{"formula": "amorphous 1:2:1 indium-gallium-zinc oxide", "case": "Zn atom (bonded to 4 O; to 5 O without the defect; 3.19 Å from the defect) at an O vacancy holding one H (charge +1; as H on metal; the missing O was bonded to 1 In and 2 Ga; nearest metals Ga at 1.6 Å, Ga at 2.8 Å, In at 2.8 Å, In at 2.9 Å and Zn at 3.2 Å)", "xc": "DFT-r2SCAN", "remark": "such values missed their lab check; a learned potential made the glass", "C_Q(⁶⁷Zn) [MHz]": 17.8, "quadrupolar asymmetry": 0.71}
{"formula": "amorphous In-Zn-O with In:Zn = 1:5", "case": "Zn atom (bonded to 4 O; 3.50 Å from the defect) at interstitial H (charge +1; as a hydroxyl; nearest metals Zn at 2.4 Å, Zn at 2.4 Å, Zn at 2.5 Å, Zn at 2.6 Å and Zn at 2.7 Å)", "xc": "DFT-r2SCAN", "remark": "such values missed their lab check; a learned potential made the glass; includes a lasting rearrangement of the glass", "C_Q(⁶⁷Zn) [MHz]": -7.1, "quadrupolar asymmetry": 0.71}
{"formula": "amorphous Ga-Zn-O with Ga:Zn = 1:2", "case": "Zn atom (bonded to 4 O; 2.40 Å from the defect) at interstitial H (charge -1; as a hydroxyl; nearest metals Zn at 2.4 Å, Zn at 2.5 Å, Ga at 2.6 Å, Zn at 2.7 Å and Ga at 3.2 Å)", "xc": "DFT-r2SCAN", "remark": "such values missed their lab check; a learned potential made the glass; the structure isn't a minimum in HSE06; metals trap two of the electrons, and in HSE06 such forms are almost never as stable as charge +1; includes a lasting rearrangement of the glass", "C_Q(⁶⁷Zn) [MHz]": 22.9, "quadrupolar asymmetry": 0.36}
{"formula": "amorphous Ga-Zn-O with Ga:Zn = 5:1", "case": "Zn atom (bonded to 5 O; 3.65 Å from the defect) at interstitial H (charge +1; as a hydroxyl; nearest metals Ga at 2.4 Å, Ga at 2.5 Å, Ga at 2.9 Å, Ga at 3.0 Å and Ga at 3.0 Å)", "xc": "DFT-r2SCAN", "remark": "such values missed their lab check; a learned potential made the glass", "C_Q(⁶⁷Zn) [MHz]": -11.1, "quadrupolar asymmetry": 0.78}
{"formula": "amorphous Ga-Zn oxide (Ga:Zn = 1:5)", "case": "Zn atom (bonded to 5 O at 2.00 to 2.11 Å), defect-free, quenched sample 3", "xc": "HSE06 on r²SCAN geometries", "remark": "such values missed their lab check; a learned potential made the glass", "C_Q(⁶⁷Zn) [MHz]": 10.7}
{"formula": "amorphous 1:4:1 indium-gallium-zinc oxide", "case": "Zn atom (bonded to 4 O at 1.92 to 2.07 Å), quenched structure 6, no defects", "xc": "DFT-r2SCAN", "remark": "such values missed their lab check; a learned potential made the glass", "C_Q(⁶⁷Zn) [MHz]": -20.7, "quadrupolar asymmetry": 0.80}
{"formula": "amorphous In-Zn-O with In:Zn = 2:1", "case": "Zn atom (bonded to 5 O; to 4 O without the defect; 3.82 Å from the defect) at interstitial H (charge +1; as a hydroxyl; nearest metals In at 2.6 Å, In at 2.6 Å, In at 2.7 Å, Zn at 2.8 Å and Zn at 2.9 Å)", "xc": "LAK on r²SCAN geometries", "remark": "such values missed their lab check; a learned potential made the glass", "C_Q(⁶⁷Zn) [MHz]": -19.8}
{"formula": "amorphous In-Zn-O with In:Zn = 1:2", "case": "Zn atom (with a share of the trapped electrons; neighbours O at 1.93 and 2.00 Å; nearest metal Zn at 2.55 Å; 1.6 Å from the defect) at an O vacancy holding one H (charge -1; as H on metal; the missing O was bonded to 4 Zn; nearest metals Zn at 1.6 Å, Zn at 1.6 Å, Zn at 1.8 Å, Zn at 2.1 Å and Zn at 3.3 Å)", "xc": "HSE06 on r²SCAN geometries", "remark": "such values missed their lab check; a learned potential made the glass; it may ionize in a larger cell; metals trap two of the electrons, and in HSE06 such forms are almost never as stable as charge +1", "C_Q(⁶⁷Zn) [MHz]": 38.0, "quadrupolar asymmetry": 0.35}